Calculated properties

Compound  Space group  System  Method  Remark  Result
orthorhombic potassium thallium silver hydride (K2TlAgH4)  No. 44  -  r2SCAN  -  hole effective mass (harmonic mean over directions) 0.417 m_e; median energy of optical transitions 3.639 eV
Hf4TiCN4  I4/m  neutral N interstitial, 30-atom cell, from the pure elements  HSE06  doubtful: it includes the strain energy of another functional's geometry  formation energy 2.96 eV
YAlO3  Pnma  C substituting for O (5-fold site), 1 in 24  PBEsol  -  substitutional energy 9.42 eV
h-ScRuSi  -  (10-10) slab, 5.9 Å film  PBEsol  -  vacuum work function 3.96 eV
orthorhombic HfZr2Ti3Sn3 intermetallic  No. 38  -  MS-B86bl  -  calculated Eg 0.00 eV
trigonal CrSCl  No. 156  freestanding sheet, 1 layer  rVV10  doubtful  electron affinity (EA) 4.98 eV
orthorhombic SrGa2Al intermetallic  No. 62  (001) slab, 11.4 Å film  HISS  doubtful  density of states N(E) averaged over approximately EF ± 0.2 eV 0.313 states/eV per atom
orthorhombic magnesium boride (MgB4)  No. 62  lithium replacing boron (5-fold site), 1 in 32  LDA  -  substitutional energy 3.55 eV